| Compound | Symmetry | Theory | Volume [Å³/atom] |
|---|---|---|---|
| Mg$_{7}$NiO$_{8}$ | P4/mmm | r2SCAN+U | 9 |